{"compound": "Zr5Ni2", "space_group": "#2", "method": "r2SCAN", "lattice constant a [Å]": 5.782, "b [Å]": 6.297, "c [Å]": 8.236}
{"compound": "ScGeSb3Te7", "space_group": "#156", "system": "Bi replacing Te (Bi_Te) (site 6 of 7), sublattice concentration 1/28", "method": "r2SCAN+rVV10", "lattice constant a [Å]": 4.226, "c [Å]": 24.00, "average distance from the dopant site to its 6 nearest neighbors [Å]": 3.135, "per-atom volume change ΔV/V0 [%]": -0.837}
{"compound": "Sc5ZrSb6", "space_group": "#12", "method": "r2SCAN", "lattice constant a [Å]": 7.185, "b [Å]": 12.46, "c [Å]": 7.189, "ρ [g/cm³]": 5.728, "average nearest-neighbor distance ⟨dNN⟩ [Å]": 2.933, "conventional unit cell angle β [deg]": 109.4}
{"compound": "Cd2ZnTe3", "space_group": "P1", "system": "Se substituting for Te (site 6 of 6), 1 in 12", "method": "r2SCAN", "lattice constant a [Å]": 4.499, "b [Å]": 7.824, "c [Å]": 11.93, "average distance from the dopant site to its 4 nearest neighbors [Å]": 2.642, "per-atom volume change ΔV/V0 [%]": -1.670}
{"compound": "W3MoCr2", "space_group": "#123", "method": "r2SCAN", "lattice constant a [Å]": 3.065, "c [Å]": 9.192, "ρ [g/cm³]": 14.45, "average nearest-neighbor distance ⟨dNN⟩ [Å]": 2.642, "minimum atomic pair distance r_min [Å]": 2.630}
{"compound": "Ag2HgSiS4", "space_group": "#121", "system": "Ga replacing Hg (Ga_Hg), sublattice concentration 1/4", "method": "r2SCAN", "lattice constant a [Å]": 5.560, "c [Å]": 11.53, "average distance from the dopant site to its 4 nearest neighbors [Å]": 2.489, "per-atom volume change ΔV/V0 [%]": -0.628}
{"compound": "Ba2TiS3Se", "space_group": "Immm", "system": "Te substituting for Se, 1 in 5", "method": "r2SCAN", "lattice constant a [Å]": 4.760, "b [Å]": 5.038, "c [Å]": 15.82, "average distance from the dopant site to its 2 nearest neighbors [Å]": 2.684, "per-atom volume change ΔV/V0 [%]": 1.652}
{"compound": "PtPdAgB", "space_group": "R3m", "method": "r2SCAN", "lattice constant a [Å]": 3.134, "c [Å]": 20.22}
{"compound": "iron digermanide (FeGe2)", "space_group": "#140", "system": "Cu replacing Ge (Cu_Ge), sublattice concentration 1/16", "method": "r2SCAN", "lattice constant a [Å]": 5.932, "c [Å]": 4.874, "average distance from the dopant site to its 15 nearest neighbors [Å]": 2.867, "per-atom volume change ΔV/V0 [%]": -0.511}
{"compound": "BeLa3CrS7", "space_group": "#173", "method": "HSE06", "remark": "not the ground state", "lattice constant a [Å]": 10.12, "c [Å]": 6.049}
{"compound": "Sc6AlN7", "space_group": "#166", "system": "Ge replacing N (Ge_N) (site 1 of 4), 4.76% Ge-doped", "method": "r2SCAN", "lattice constant a [Å]": 3.172, "c [Å]": 54.54, "average distance from the dopant site to its 6 nearest neighbors [Å]": 2.470, "per-atom volume change ΔV/V0 [%]": 3.497}
{"compound": "ScRuAl5", "space_group": "#123", "system": "Co replacing Ru (Co_Ru), sublattice concentration 1/4", "method": "r2SCAN", "lattice constant a [Å]": 4.177, "c [Å]": 6.697, "average distance from the dopant site to its 8 nearest neighbors [Å]": 2.434, "per-atom volume change ΔV/V0 [%]": -1.432}